{"formula": "interstitial H2 molecule in a-GaZnO with Ga:Zn = 1:2", "case": "averaged over void-adjacent sites", "xc": "HSE06 (relaxed in HSE06)", "remark": "a learned potential made the glass; not checked against measurements", "lowest reaction barrier for forming a metal–hydrogen bond and a hydroxyl from H2 in a single step at charge 0 [eV]": 0.46, "minimum activation energy for a single H2 diffusion jump in the 0 charge state [eV]": 0.87}
{"formula": "O vacancy capturing one H in amorphous Ga-Zn-O (Ga:Zn = 1:5)", "case": "averaged over sites", "xc": "HISS", "remark": "a learned potential made the glass; not checked against measurements", "ΔE‡ of the lowest-barrier hop from H on metal to hydroxyl, defect charge +1 [eV]": 1.62, "lowest E_m for one H jump from metal to metal, charge +1 [eV]": 1.64}
{"formula": "two H at a single O vacancy site in amorphous Ga Zn oxide with Ga and Zn in the atomic ratio 2:1", "case": "averaged over sites", "xc": "HSE06 (relaxed in HSE06)", "remark": "a learned potential made the glass; not checked against measurements", "lowest E_m for one H jump from metal to metal, charge 0 [eV]": 0.85, "lowest single-step barrier for H2 formation from two metal-bound H atoms in charge state 0 [eV]": 1.39, "lowest energy barrier for converting two metal-bonded hydrogen atoms into one metal-bonded hydrogen and a hydroxyl group in a single hop (charge state 0) [eV]": 1.78}
{"formula": "H interstitial defect in amorphous InGaZnO4, cooling rate = 270 K/ps", "case": "mean value from 6 sites, O(hydroxyl) cation environment 2 × In + 1 × Zn", "xc": "HSE06", "remark": "a learned potential made the glass; not checked against measurements", "lowest single-hop barrier, charge +1, proton hopping to another O [eV]": 0.65}
{"formula": "interstitial H2 molecule in a-InGaO with In:Ga = 3:1", "case": "averaged over void-adjacent sites", "xc": "HSE06 (relaxed in HSE06)", "remark": "a learned potential made the glass; not checked against measurements", "lowest reaction barrier for forming a metal–hydrogen bond and a hydroxyl from H2 in a single step at charge 0 [eV]": 0.62, "minimum activation energy for a single H2 diffusion jump in the 0 charge state [eV]": 0.76}
{"formula": "oxygen vacancy in amorphous In–Ga–Zn–O (In:Ga:Zn = 1:2:1)", "case": "averaged over sites", "xc": "DD-PBE0", "remark": "a learned potential made the glass; not checked against measurements", "minimum single-hop barrier for vacancy migration, q = +2 [eV]": 0.60}
{"formula": "oxygen vacancy in amorphous In–Ga–O (In:Ga = 1:5)", "case": "averaged over sites", "xc": "HSE06 (relaxed in HSE06)", "remark": "a learned potential made the glass; not checked against measurements; only 12 of 32 sites gave a value; in r2SCAN it would probably ionise first at most sites; a larger cell would probably lower r2SCAN's barrier at most sites", "minimum single-hop barrier for vacancy migration, q = 0 [eV]": 2.02}
{"formula": "H_i defect in amorphous In-Ga-Zn oxide, cation ratio In:Ga:Zn = 4:2:3", "case": "averaged over sites", "xc": "HSE06 (relaxed in HSE06)", "remark": "a learned potential made the glass; not checked against measurements", "lowest single-hop barrier, charge +1, proton hopping to another O [eV]": 0.67}